Simulation summary

## ReTl₂Cl₆ in Fm3̄m, No. 225, (1 1 1) facet, 11.2 Å film
HISS results
remark: not the ground state
electron affinity: 3.92 eV

## Cu₂LiKCl₄ in I222, No. 23, (0 0 1) facet, 12.0 Å film
DFT-PBEsol results
electron affinity: 3.00 eV